Ag2Cr2SiS6 (C2/m), (010) surface, 10.2 Å film by DFT-r2SCAN (remark: not the ground state) → ionisation energy 5.40 eV
GaNa<sub>4</sub>I<sub>5</sub>(100) surface (C2/m, monoclinic), 13.1 Å thick film by HISS → calculated minimum direct band gap 3.934 eV
Ga<sub>3</sub>Co<sub>2</sub>RhZr<sub>3</sub>(10-10) surface (P-62m, hexagonal), 12.0 Å thick film by HSEsol → calculated energy gap 0.00 eV
Zn<sub>4</sub>Cu<sub>2</sub>Mg(100) surface (I4/mmm, tetragonal), 9.5 Å thick film by DFT-r2SCAN (remark: doubtful) → density of states within about 0.2 eV of the Fermi energy 0.231 states/eV per atom